First-principles data

[r2SCAN+rVV10] MnFeS₂ (space group P4̄m2, #115), temp. 600 K: median mean free path Λ of thermal energy carriers = 20 nm, thermal-conductivity-weighted median phonon group velocity = 2.8 km s⁻¹, τ_median of heat-conducting phonons = 7.8 ps
[r2SCAN meta-GGA] ZnSnAsP (space group R3m), at 300 K: median mean free path Λ of thermal energy carriers = 280 nm, thermal-conductivity-weighted median phonon group velocity = 2.3 km s⁻¹, τ_median of heat-conducting phonons = 110 ps
[r2SCAN meta-GGA] MoRu₇ (space group P6̄m2, #187), temp. 300 K: median mean free path Λ of thermal energy carriers = 37 nm, thermal-conductivity-weighted median phonon group velocity = 2.7 km s⁻¹, τ_median of heat-conducting phonons = 15 ps
[r2SCAN+rVV10] GeSeS (space group P2₁/c, #14), temp. 300 K: median mean free path Λ of thermal energy carriers = 28 nm, thermal-conductivity-weighted median phonon group velocity = 1.6 km s⁻¹, τ_median of heat-conducting phonons = 16 ps
[r2SCAN meta-GGA] CaF₂ (calcium fluoride) (space group Pnma, #62), temp. 300 K: median mean free path Λ of thermal energy carriers = 3.9 nm, thermal-conductivity-weighted median phonon group velocity = 3.0 km s⁻¹, τ_median of heat-conducting phonons = 1.3 ps
[r2SCAN meta-GGA] Cu3Au-type MnPt₃, temp. 300 K: median mean free path Λ of thermal energy carriers = 19 nm, thermal-conductivity-weighted median phonon group velocity = 1.9 km s⁻¹, τ_median of heat-conducting phonons = 9.3 ps
[r2SCAN+U] orthorhombic gadolinium orthoferrite, temp. 300 K: median mean free path Λ of thermal energy carriers = 52 nm, thermal-conductivity-weighted median phonon group velocity = 2.9 km s⁻¹, τ_median of heat-conducting phonons = 16 ps
[r2SCAN meta-GGA] Al5O3N3 (space group Pmm2), at 300 K: median mean free path Λ of thermal energy carriers = 120 nm, thermal-conductivity-weighted median phonon group velocity = 4.8 km s⁻¹, τ_median of heat-conducting phonons = 23 ps
[r2SCAN meta-GGA] BaHfS3 (space group Pnma), at 300 K: median mean free path Λ of thermal energy carriers = 8.7 nm, thermal-conductivity-weighted median phonon group velocity = 2.4 km s⁻¹, τ_median of heat-conducting phonons = 3.8 ps
[r2SCAN+rVV10] AlOCl (aluminum oxychloride) (space group Pmmn, #59), temp. 600 K: median mean free path Λ of thermal energy carriers = 36 nm, thermal-conductivity-weighted median phonon group velocity = 4.5 km s⁻¹, τ_median of heat-conducting phonons = 9.1 ps
[r2SCAN+U] Co3Al2Si3O12 (space group Ia-3d), at 300 K: median mean free path Λ of thermal energy carriers = 1.5 nm, thermal-conductivity-weighted median phonon group velocity = 2.5 km s⁻¹, τ_median of heat-conducting phonons = 0.73 ps
[r2SCAN+rVV10] SrIn2S4 (space group Cccm), at 300 K: median mean free path Λ of thermal energy carriers = 40 nm, thermal-conductivity-weighted median phonon group velocity = 2.0 km s⁻¹, τ_median of heat-conducting phonons = 17 ps
[r2SCAN meta-GGA] CdAl₄O₇ (space group C2/c, #15), temp. 600 K: median mean free path Λ of thermal energy carriers = 19 nm, thermal-conductivity-weighted median phonon group velocity = 3.1 km s⁻¹, τ_median of heat-conducting phonons = 5.0 ps
[r2SCAN meta-GGA] MgZnTi₂O₆ (space group R3, #146), temp. 300 K: median mean free path Λ of thermal energy carriers = 51 nm, thermal-conductivity-weighted median phonon group velocity = 4.3 km s⁻¹, τ_median of heat-conducting phonons = 9.3 ps
[r2SCAN meta-GGA] NaDyS2 (space group R-3m), at 600 K: median mean free path Λ of thermal energy carriers = 9.0 nm, thermal-conductivity-weighted median phonon group velocity = 2.3 km s⁻¹, τ_median of heat-conducting phonons = 3.9 ps
[r2SCAN+rVV10] Cs₂SeCl₆ (cesium hexachloroselenate) (space group Fm3̄m, #225), temp. 300 K: median mean free path Λ of thermal energy carriers = 8.5 nm, thermal-conductivity-weighted median phonon group velocity = 1.6 km s⁻¹, τ_median of heat-conducting phonons = 5.0 ps
[r2SCAN+rVV10] AgBiP2S6 (space group P-1), at 300 K: median mean free path Λ of thermal energy carriers = 42 nm, thermal-conductivity-weighted median phonon group velocity = 1.9 km s⁻¹, τ_median of heat-conducting phonons = 19 ps
[r2SCAN meta-GGA] Hf₅Ge₄ (space group Pnma, #62), temp. 300 K: median mean free path Λ of thermal energy carriers = 56 nm, thermal-conductivity-weighted median phonon group velocity = 2.5 km s⁻¹, τ_median of heat-conducting phonons = 20 ps
[r2SCAN meta-GGA] LaCrOS₂ (space group Pnma, #62), temp. 300 K: median mean free path Λ of thermal energy carriers = 39 nm, thermal-conductivity-weighted median phonon group velocity = 2.8 km s⁻¹, τ_median of heat-conducting phonons = 13 ps
[r2SCAN meta-GGA] Sr2GdCu2RuO8 (space group P4/mbm), at 300 K: median mean free path Λ of thermal energy carriers = 6.9 nm, thermal-conductivity-weighted median phonon group velocity = 2.9 km s⁻¹, τ_median of heat-conducting phonons = 2.7 ps
[r2SCAN+rVV10] KBiTe₂ (space group R3̄m, #166), temp. 300 K: median mean free path Λ of thermal energy carriers = 10 nm, thermal-conductivity-weighted median phonon group velocity = 1.4 km s⁻¹, τ_median of heat-conducting phonons = 7.8 ps
[r2SCAN meta-GGA] MgZnSi₂P₄ (space group I4̄, #82), temp. 600 K: median mean free path Λ of thermal energy carriers = 140 nm, thermal-conductivity-weighted median phonon group velocity = 3.7 km s⁻¹, τ_median of heat-conducting phonons = 30 ps
[r2SCAN meta-GGA] NbAu₂ (space group P6/mmm, #191), temp. 300 K (remark: These force constants put the top of the spectrum at 198 cm⁻¹, where frozen waves give 189, so the fit is doubtful): median mean free path Λ of thermal energy carriers = 21 nm, thermal-conductivity-weighted median phonon group velocity = 2.5 km s⁻¹, τ_median of heat-conducting phonons = 7.7 ps
[r2SCAN+U] 2H delafossite silver cobalt oxide, temp. 600 K: median mean free path Λ of thermal energy carriers = 38 nm, thermal-conductivity-weighted median phonon group velocity = 4.6 km s⁻¹, τ_median of heat-conducting phonons = 7.2 ps